Task: estimate the LDA+SOC result for HfThCl₈ (space group I-4m2) (remark: doubtful: it includes the strain energy of another functional's geometry).
Answer: energy of mixing ΔE_mix (reference states: ThCl₄ and HfCl₄, both in space group I41/amd) 20.54 meV per atom